ZrCl4 on clean In0.5Ga0.5As(110), coverage 0.69 × 10¹⁴ cm⁻², molecular state; HSE06-D3//r2SCAN+rVV10 (remark: the same calculation in r2SCAN+rVV10 missed its lab check; the alloy is an ordered stand-in); adsorption energy (negative if bound): -1.62 eV
InP, B interstitial defect, 1E20 defects/cc, defect charge +1, free-carrier scattering off; r2SCAN + T-matrix and Boltzmann transport (remark: this method missed its lab check on dopants that give free carriers; the defect's scattering is probably a little low); mean defect scattering rate of 0.5 THz phonons: 0.089 ns⁻¹; mean defect scattering rate of 1 THz phonons: 4.5 ns⁻¹; mean defect scattering rate of 1.5 THz phonons: 93 ns⁻¹; mean defect scattering rate of 2 THz phonons: 49 ns⁻¹; mean defect scattering rate of 3 THz phonons: 36 ns⁻¹